1. α-cristobalite SiO2(101) with 4.9 single silanols per nm², N atom (in C9H22N3, which has no bond to the surface; bonded to 3 C) of reacted N,N'-diisopropyl-N'',N''-dimethylguanidine (turned into C9H22N3 (with H from the slab, with no bond to the surface)), coverage 0.61 per nm²: PBEsol ΔSCF on r²SCAN+rVV10 geometries (remark: its lab check passed, but had no case like this; other products may be lower) N 1s core ionization energy (relative to the vacuum level of the surface with no adsorbate, calibrated using one experimental peak) 406.10 eV
2. amorphous Si3N4 (NH2: 4.3 nm⁻², NH: 4.3 nm⁻²), surface N atom (bonded to 3 H and Si; donating 2 H bonds to Cl, donating an H bond to N; 0.9 Å below the adsorbate-free surface's top heavy atom) beside intact adsorbed TaCl5, areal coverage of 0.86 per square nanometer: r²SCAN ΔSCF on r²SCAN+rVV10 geometries (remark: its lab check passed, but had no case like this; one small patch, and a learned potential made the glass; the surface is metastable, as it has a lower form; a bond of the surface opens) N 1s core ionization energy (relative to the vacuum level of the surface with no adsorbate, calibrated using one experimental peak) 403.77 eV, XPS chemical shift of N 1s from the substrate component 2.75 eV, N 1s BE shift from the substrate line (initial-state part only) 2.01 eV, N 1s core-level shift from the substrate line (final-state part only) 0.74 eV